Computed values

Task: estimate the AM05 result for Ca3 O16 S2 Te3 Zr3 (P1) (pair in the far arrangement) (remark: doubtful: it includes the strain energy of another functional's geometry).
Answer: defect pairing energy (negative when pairing is favourable) -0.138 eV

Task: estimate the PET-OMat-S (machine-learned potential) result for Al1 N5 P1 Sc2 Y3 (P1) (closely spaced dopants).
Answer: defect pairing energy (negative when pairing is favourable) -0.660 eV